crystal	symmetry	system	functional	result
tetragonal Pt1 Si1 Th1	No. 109	-	r2SCAN	incompressibility 148 GPa
trigonal Al11 Cu2 Pd24 Ta1 Zn10	No. 164	-	r2SCAN	volume per atom 14.1 Å³ per atom
La2Os	Pnma	(110) surface	r2SCAN	electron work function 2.69 eV
hexagonal Ba1 Cu1 Si1 (10-12) surface	No. 194	-	r2SCAN+rVV10	specific surface energy 0.80 J m-2
Li12SiH16	I-43m	face: (1 0 0)	r2SCAN	weighted surface energy of the Wulff shape 0.18 J m-2; Wulff area fraction of the main facet family 100 %; degree of flatness of the equilibrium particle shape 1; elongation of the Wulff shape 1; ΔEf (5 nm particle) -0.289 eV per atom
monoclinic Ge1 Si1 Ti2	No. 11	-	r2SCAN	net magnetization 0.00 μ_B/atom
trigonal C9 Gd1 Hf16 Mn1 N36	No. 143	-	r2SCAN	theoretical electronic band gap 1.17 eV
BaNb3O6	R32	-	r2SCAN	shear modulus of elasticity 64 GPa; Young's modulus (Y) 165 GPa